First-principles data

| crystal | case | method | remark | shortest interatomic distance from Rh [Å] |
|---|---|---|---|---|
| interstitial Rh in amorphous LaAlO3 | charge 0, mean over cells' lowest sites | DFT-r2SCAN | this method missed its lab check; a learned potential made the glass | 2.11 |